DFT results

crystal, space group, case, theory, remark, result
MnPd3Al4, P4/mmm, "(110) surface, 10.5 Å film", PBEsol, -, surface energy γ 1.55 J/m²
RbK₃Na₂As₂ (rubidium potassium sodium arsenide), P3m1, -, PET-OMat-S (machine-learned potential), without LO-TO splitting, highest Γ-point phonon frequency 153 cm-1